Within r2SCAN+rVV10, a Sb-for-Se substitution (site 2 of 3) in Cd5HgSSe5 (space group R3, #146) (substitution level 1/20) is found to have a M_tot per cell of 1 μ_B and a maximum site-projected spin moment of 0.306 μ_B.

A Mn-for-Zn substitution (4-fold site) in zinc orthotitanate (space group P4_322, #95) (substitution level 1/8) was studied in TASK, where its M_tot per cell equals 5 μ_B and its maximum site-projected spin moment equals 4.540 μ_B.

Within r2SCAN, a neutral native Cl interstitial in Cd3AsCl2Br (space group Pm, #6) (28-atom supercell) is found to have a M_tot per cell of 1 μ_B and a maximum site-projected spin moment of 0.257 μ_B.

Within r2SCAN+rVV10, Pb substituting for In in a sheet of InGaTe2 (1 in 9) is found to have a M_tot per cell of 1 μ_B and a maximum site-projected spin moment of 0.180 μ_B.